According to r2SCAN, Ga₂Al₅P₄As₃ [#160] (+1.5% biaxial strain in (101̄0), no Poisson relaxation) (remark: doubtful) has an electron effective mass m* of 0.35 m₀.
At the MACE-MPA-0 (machine-learned potential) level, HfTiSi₄ [#22] (under biaxial strain of -1.2% in the (001) plane) shows an atomic volume of 14.9 Å³ per atom.